Formula, Symmetry, Case, Theory, Surface energy σ [J m⁻²]
Sc2AsSe, R-3m, "(11-20) surface, 7.6 Å film", r²SCAN, 1.2